vapor-phase ligand metathesis of RhCl(CO)2 with AlH3 giving RhH(CO)2 and AlH2Cl; ωB97M-V//ωB97X-D3(BJ) (remark: not checked against measurements); enthalpy of reaction at 298 K -82.6 kJ/mol; Gibbs free energy of reaction at 100 °C and 1 bar -91.0 kJ/mol; Gibbs free energy of reaction at 200 °C and 1 bar -93.4 kJ/mol; Gibbs free energy of reaction at 300 °C and 1 bar -95.9 kJ/mol; Gibbs free energy of reaction at 400 °C and 1 bar -98.5 kJ/mol